Relaxed structures from a DFT study of the aqueous equilibrium [Ba(C6H4O2)(H2O)6] + H2O ⇌ [Ba(C6H4O2)(OH)(H2O)6]⁻ + H⁺; ligand, in any protonation state: catecholate

They can include metastable forms and fragments. Learned potentials proposed many of the starting structures.

A dissolved species (1 Ba, 6 C, 16 H and 8 O atoms, singlet), relaxed in B3LYP-D4 in a continuum of water:
31
pbc="F F F"
Ba -1.275 0.564 0.766
O -0.463 -1.216 -1.131
C 0.867 -1.306 -1.204
C 1.532 -1.617 -2.406
C 2.933 -1.696 -2.488
C 3.704 -1.458 -1.349
C 3.069 -1.141 -0.135
C 1.668 -1.057 -0.024
O 1.062 -0.743 1.122
H 0.919 -1.799 -3.295
H 3.409 -1.94 -3.442
H 4.795 -1.513 -1.394
H 3.665 -0.951 0.763
O -1.997 -2.285 0.681
O -2.305 0.052 3.32
O 0.441 2.006 -0.973
O -3.669 0.574 -0.7
O 1.04 1.512 2.384
O -2.121 3.26 0.838
H -1.377 -2.091 -0.088
H -2.824 -2.588 0.28
H -2.237 0.648 4.082
H -2.329 -0.839 3.702
H 1.077 1.427 -1.425
H 0.115 2.601 -1.666
H -4.085 1.359 -1.089
H -3.99 -0.17 -1.234
H 1.306 0.656 1.927
H 1.591 2.203 1.988
H -2.995 3.553 1.139
H -1.526 3.995 1.053

A dissolved species (1 Ba, 6 C, 18 H and 9 O atoms, singlet), relaxed in B3LYP-D4 in a continuum of water:
34
pbc="F F F"
Ba 0.845 1.022 -0.002
O -1.745 0.683 1.64
C -1.757 -0.662 1.309
C -1.301 -1.583 2.249
C -1.211 -2.942 1.915
C -1.605 -3.359 0.636
C -2.069 -2.433 -0.301
C -2.149 -1.05 -0.007
O -2.515 -0.148 -0.902
H -1.005 -1.224 3.238
H -0.85 -3.663 2.652
H -1.546 -4.416 0.365
H -2.364 -2.758 -1.303
O 1.465 -1.672 0.435
O 1.704 1.862 2.345
O -1.518 2.331 -0.929
O 1.852 3.703 0.581
O 3.524 0.578 -0.668
O -0.331 -0.264 -2.461
O 1.355 1.938 -2.668
H -2.426 1.146 1.123
H 1.947 -2.213 -0.209
H 0.787 -2.264 0.808
H 1.257 2.027 3.186
H -1.525 2.708 -1.821
H -2.035 1.48 -0.988
H 2.768 3.946 0.382
H 1.887 3.131 1.429
H 4.006 1.191 -1.244
H 4.176 0.29 -0.01
H -0.13 -1.174 -2.722
H -1.243 -0.291 -2.061
H 1.042 2.796 -2.99
H 0.712 1.283 -3.006

A dissolved species (1 Ba, 6 C, 14 H and 7 O atoms, singlet), relaxed in B3LYP-D4 in a continuum of water:
28
pbc="F F F"
Ba -0.289 -1.439 -0.554
O -1.075 0.591 1.017
C -0.223 1.608 1.193
C -0.548 2.731 1.974
C 0.347 3.802 2.153
C 1.599 3.759 1.538
C 1.95 2.649 0.75
C 1.075 1.56 0.552
O 1.4 0.509 -0.193
H -1.534 2.754 2.451
H 0.057 4.658 2.769
H 2.309 4.582 1.664
H 2.931 2.61 0.263
O -0.562 -2.914 1.808
O 1.756 -3.367 -0.497
O 0.602 -1.26 -3.208
O -2.509 0.458 -1.152
O -2.354 -2.821 -1.923
H -2.345 1.185 -1.771
H 0.423 -1.89 -3.922
H -1.055 -2.597 2.581
H 2.141 -3.729 0.316
H -2.297 -3.702 -2.326
H 1.407 -0.792 -3.48
H -3.033 -2.356 -2.437
H 2.462 -3.435 -1.158
H -2.061 0.726 -0.292
H -0.572 -3.881 1.885

A dissolved species (1 Ba, 6 C, 14 H and 7 O atoms, singlet), relaxed in B3LYP-D4 in a continuum of water:
28
pbc="F F F"
Ba -0.123 -1.454 -0.571
O -0.849 0.513 1.096
C -0.034 1.567 1.205
C -0.383 2.71 1.947
C 0.476 3.819 2.061
C 1.715 3.794 1.42
C 2.089 2.665 0.67
C 1.251 1.539 0.536
O 1.598 0.47 -0.173
H -1.358 2.717 2.446
H 0.168 4.689 2.648
H 2.398 4.646 1.496
H 3.061 2.641 0.163
O -1.201 -2.903 1.571
O 1.873 -3.39 -0.217
O 0.266 -0.683 -3.233
O -2.614 0.125 -0.767
O -1.684 -3.284 -2.115
H -2.684 0.833 -1.424
H -0.257 -0.973 -3.996
H -1.582 -2.488 2.361
H 2.819 -3.254 -0.386
H -1.297 -3.988 -2.658
H 0.681 0.148 -3.512
H -2.524 -3.072 -2.551
H 1.839 -4.094 0.451
H -2.062 0.502 -0.015
H -1.581 -3.795 1.548

A dissolved species with 12 outer waters (1 Ba, 6 C, 40 H and 20 O atoms, singlet), relaxed in B3LYP-D4 in a continuum of water:
67
pbc="F F F"
Ba 0.177 0.487 0.397
O 0.651 -1.502 -1.478
C 1.851 -2.115 -1.447
C 2.248 -3.012 -2.453
C 3.496 -3.652 -2.419
C 4.372 -3.399 -1.362
C 3.997 -2.505 -0.347
C 2.753 -1.848 -0.363
O 2.396 -0.988 0.602
H 1.552 -3.204 -3.275
H 3.775 -4.344 -3.219
H 5.348 -3.891 -1.319
H 4.677 -2.298 0.485
O -0.904 -2.417 0.531
O -0.622 0.134 3.11
O -0.046 2.098 -1.902
O -2.661 0.389 -0.029
O 2.096 2.472 0.905
O -1.263 2.905 1.336
H -0.321 -2.272 -0.258
H -1.812 -2.421 0.167
H -1.572 0.385 3.126
H -0.574 -0.841 3.283
H 0.072 1.49 -2.672
H -0.969 2.427 -1.922
H -2.885 1.167 -0.582
H -2.997 -0.421 -0.479
H 2.919 2.021 1.206
H 1.807 3.063 1.634
H -1.953 2.552 1.932
H -0.631 3.39 1.914
O -1.37 -2.609 -2.899
H -1.449 -2.08 -3.719
H -0.58 -2.232 -2.421
O 0.608 0.12 -3.659
H -0.101 -0.217 -4.243
H 0.63 -0.514 -2.893
O 0.985 1.755 4.583
H 0.376 1.129 4.114
H 0.627 1.838 5.479
O 0.789 3.877 2.917
H 0.864 3.194 3.634
H 0.948 4.736 3.335
O -2.596 2.934 -1.139
H -2.204 3.194 -0.279
H -3.249 3.632 -1.378
O -3.135 1.135 2.554
H -3.179 0.776 1.633
H -4.028 1.066 2.922
O 2.475 -2.085 3
H 2.735 -1.377 3.608
H 2.475 -1.657 2.089
O -3.228 -2.065 -1.055
H -2.631 -2.288 -1.823
H -4.066 -2.525 -1.208
O -4.46 4.837 -1.91
H -4.105 5.741 -1.908
H -5.223 4.877 -1.312
O -0.229 -2.556 3.212
H -0.479 -2.629 2.264
H 0.755 -2.455 3.194
O 4.2 0.763 1.395
H 3.568 0.034 1.106
H 4.425 0.555 2.313
O -1.504 -0.968 -5.205
H -2.302 -0.431 -5.332
H -1.319 -1.356 -6.075

A dissolved species with 12 outer waters (1 Ba, 6 C, 38 H and 19 O atoms, singlet), relaxed in B3LYP-D4 in a continuum of water:
64
pbc="F F F"
Ba -0.61 -0.155 0.114
O -0.782 2.317 1.122
C 0.262 2.854 1.765
C 0.192 4.115 2.385
C 1.301 4.679 3.035
C 2.51 3.982 3.072
C 2.601 2.72 2.463
C 1.502 2.133 1.813
O 1.577 0.92 1.238
H -0.759 4.656 2.346
H 1.213 5.662 3.507
H 3.383 4.409 3.572
H 3.544 2.165 2.485
O -1.036 -1.623 2.437
O 1.115 -2.301 -0.577
O -0.409 0.554 -2.638
O -3.294 0.829 -0.342
O -2.137 -2.271 -1.214
H -3.223 1.342 -1.18
H -0.648 -0.256 -3.147
H -1.898 -1.736 2.861
H 1.832 -2.558 0.049
H -1.851 -3.144 -0.867
H 0.555 0.693 -2.832
H -3.099 -2.167 -1.021
H 1.485 -2.313 -1.49
H -3.451 1.495 0.372
H -0.596 -2.512 2.486
O -2.579 2.184 -2.652
H -1.764 1.646 -2.809
H -3.02 2.27 -3.51
O 2.783 -0.738 2.855
H 3.658 -0.364 3.031
H 2.336 -0.084 2.224
O -1.347 4.051 -0.894
H -1.819 3.517 -1.563
H -1.155 3.406 -0.163
O 2.281 0.529 -3.057
H 2.219 -0.438 -3.215
H 2.71 0.608 -2.167
O -1.028 -1.937 -3.647
H -1.591 -2.168 -4.4
H -1.543 -2.15 -2.826
O -0.631 -4.376 -0.253
H -0.426 -5.156 -0.789
H 0.072 -3.708 -0.463
O 2.699 -3.033 1.52
H 3.551 -3.494 1.516
H 2.833 -2.191 2.042
O 0.241 -4.033 2.388
H 1.159 -3.759 2.162
H -0.125 -4.334 1.528
O 3.455 0.751 -0.588
H 3.959 -0.049 -0.378
H 2.753 0.814 0.133
O 1.679 -2.202 -3.274
H 2.102 -2.926 -3.759
H 0.726 -2.217 -3.529
O -4.673 -1.506 -0.526
H -5.344 -1.457 -1.222
H -4.299 -0.591 -0.457
O -3.283 2.582 1.77
H -3.582 3.479 1.563
H -2.285 2.586 1.598

A dissolved species with 12 outer waters (1 Ba, 6 C, 42 H and 21 O atoms, singlet), relaxed in B3LYP-D4 in a continuum of water:
70
pbc="F F F"
Ba 0.096 -0.475 0.916
O 0.961 -1.334 -1.461
C 2.272 -1.559 -1.631
C 2.771 -2.311 -2.707
C 4.149 -2.528 -2.871
C 5.049 -1.984 -1.952
C 4.571 -1.225 -0.872
C 3.196 -0.999 -0.687
O 2.715 -0.261 0.324
H 2.056 -2.727 -3.423
H 4.51 -3.119 -3.718
H 6.125 -2.144 -2.069
H 5.269 -0.789 -0.151
O -0.636 -3.223 0.996
O -1.791 -0.481 3.14
O 2.8 2.227 -0.698
O -2.311 -0.884 -0.62
O 1.36 0.823 3.12
O -1.08 2 0.279
H -0.804 -3.465 0.067
H -1.524 -3.226 1.433
H -2.251 0.38 3.025
H -1.268 -0.411 3.973
H 2.761 1.321 -0.282
H 2.618 2.074 -1.655
H -3.187 -1.091 -0.219
H -2.454 -0.112 -1.208
H 2.341 0.762 3.01
H 1.141 1.789 3.139
H -1.472 1.94 -0.625
H -0.427 2.741 0.255
O 0.048 0.218 -3.343
H -0.296 -0.435 -3.992
H 0.394 -0.367 -2.592
O 0.035 -0.339 5.188
H -0.1 0.303 5.901
H 0.626 0.115 4.535
O 0.651 3.465 3.076
H 0.759 3.664 2.114
H -0.304 3.508 3.234
O -1.036 -2.937 -2.05
H -1.683 -2.321 -1.642
H -0.178 -2.44 -1.886
O -5.352 0.877 1.719
H -4.485 1.317 1.899
H -5.813 1.467 1.104
O 0.952 3.794 0.377
H 0.97 4.658 -0.062
H 1.675 3.241 -0.048
O 3.987 0.382 2.483
H 4.517 1.174 2.311
H 3.6 0.115 1.584
O -0.994 -2.033 -4.673
H -1.896 -1.953 -5.016
H -1.094 -2.434 -3.773
O 2.301 1.765 -3.411
H 1.476 1.226 -3.494
H 2.113 2.588 -3.886
O -4.692 -1.504 0.602
H -5.426 -1.844 0.07
H -5.008 -0.648 0.996
O -2.069 1.39 -2.189
H -2.619 1.877 -2.819
H -1.302 1.013 -2.704
O -2.893 1.932 2.304
H -2.875 2.747 2.828
H -2.264 2.075 1.55
O -2.992 -2.843 2.372
H -3.666 -2.504 1.744
H -2.621 -2.018 2.766

A dissolved species (1 Ba, 6 C, 17 H and 9 O atoms, charge -1, singlet), relaxed in B3LYP-D4 in a continuum of water:
33
pbc="F F F"
Ba 0.539 -1.12 -0.929
O 1.174 0.571 1.083
C 0.265 1.3 1.731
C 0.631 2.27 2.687
C -0.322 3.044 3.368
C -1.681 2.861 3.101
C -2.073 1.902 2.153
C -1.138 1.115 1.458
O -1.524 0.201 0.551
H 1.698 2.408 2.891
H 0.005 3.786 4.103
H -2.437 3.455 3.623
H -3.134 1.746 1.933
O -1.059 -2.246 1.324
O 3.356 -2.036 -0.463
O -1.72 -2.282 -2.18
O 1.464 -3.654 -1.014
O -1.329 1.004 -1.921
O 2.212 1.397 -1.158
O 1.494 -0.918 -3.581
H -1.732 -3.165 -2.579
H 1.319 -4.37 -0.38
H 3.966 -1.971 -1.212
H 1.873 1.278 -0.218
H 1.209 -1.489 -4.312
H -1.578 0.796 -0.969
H -1.791 -2.841 1.105
H -1.401 -1.318 1.137
H 1.728 2.159 -1.511
H 2.727 -2.822 -0.679
H -2.11 0.779 -2.447
H -2.36 -1.765 -2.693
H 1.73 -0.077 -4.002

A dissolved species (1 Ba, 6 C, 15 H and 8 O atoms, charge -1, singlet), relaxed in B3LYP-D4 in a continuum of water:
30
pbc="F F F"
Ba 0.746 -1.41 -0.405
O -1.318 0.094 0.806
C -1.292 1.423 0.606
C -2.347 2.252 1.027
C -2.327 3.641 0.822
C -1.231 4.225 0.184
C -0.165 3.418 -0.245
C -0.16 2.022 -0.054
O 0.85 1.256 -0.472
H -3.199 1.78 1.527
H -3.166 4.255 1.163
H -1.197 5.306 0.016
H 0.698 3.868 -0.747
O 0.494 -0.861 2.412
O -2.031 -1.506 -1.118
O 0.16 -4.094 0.591
O 2.607 -3.294 0.547
O 3.439 -1.829 -1.394
O 0.729 0.194 -2.851
H 0.16 -1.523 3.035
H -0.317 -0.431 2.003
H -2.649 -2.203 -0.852
H -2.009 -0.85 -0.357
H 0.011 -4.868 0.029
H 1.169 -3.976 0.648
H 3.061 -3.211 1.398
H 3.31 -2.51 -0.65
H 3.645 -2.333 -2.194
H 0.813 0.829 -2.079
H 1.515 0.338 -3.398

A dissolved species with 12 outer waters (1 Ba, 6 C, 41 H and 21 O atoms, charge -1, singlet), relaxed in B3LYP-D4 in a continuum of water:
69
pbc="F F F"
Ba -0.002 -0.442 -0.219
O 0.682 1.16 1.875
C -0.203 1.86 2.591
C 0.194 2.773 3.587
C -0.744 3.504 4.333
C -2.109 3.334 4.09
C -2.529 2.432 3.099
C -1.607 1.691 2.343
O -1.996 0.822 1.393
H 1.265 2.902 3.77
H -0.401 4.203 5.1
H -2.851 3.897 4.664
H -3.595 2.289 2.896
O -1.14 -1.615 2.289
O 2.7 -1.244 -0.62
O -2.658 -1.218 -1.145
O 0.137 -3.186 -0.462
O -1.73 2.01 -0.969
O 1.851 2.126 -0.257
O 0.047 0.021 -3.038
H -2.645 -2.206 -1.158
H 0.45 -3.593 0.36
H 3.547 -0.765 -0.801
H 1.404 1.947 0.619
H 0.372 -0.753 -3.564
H -2.032 1.645 -0.093
H -1.863 -2.26 2.128
H -1.573 -0.739 2.149
H 1.328 2.831 -0.7
H 2.671 -2.015 -1.232
H -2.299 1.639 -1.668
H -3.314 -0.976 -0.45
H -0.892 0.155 -3.299
O -3.418 -3.162 1.627
H -3.835 -2.299 1.421
H -3.1 -3.502 0.76
O -2.689 0.473 -3.203
H -2.838 -0.255 -2.546
H -3.364 0.372 -3.89
O -4.188 -0.501 1.04
H -3.425 0.122 1.276
H -4.986 0.041 0.975
O 5.043 0.131 -0.945
H 4.88 0.8 -0.228
H 5.798 -0.393 -0.637
O 4.321 1.954 0.926
H 3.965 1.426 1.684
H 3.501 2.19 0.431
O 0.189 3.834 -1.721
H -0.562 3.26 -1.446
H 0.524 3.411 -2.545
O 1.986 -3.383 -2.172
H 1.211 -3.395 -1.469
H 2.383 -4.265 -2.176
O 3.035 0.502 2.897
H 2.125 0.77 2.567
H 3.112 -0.443 2.641
O -2.278 -3.872 -0.8
H -1.263 -3.672 -0.681
H -2.361 -4.614 -1.416
O 1.054 -2.136 -4.365
H 1.398 -2.68 -3.608
H 0.365 -2.679 -4.776
O 3.083 -2.155 1.943
H 2.985 -1.898 0.993
H 3.936 -2.61 1.993
O 1.225 2.363 -3.839
H 0.822 1.491 -3.593
H 0.896 2.549 -4.731
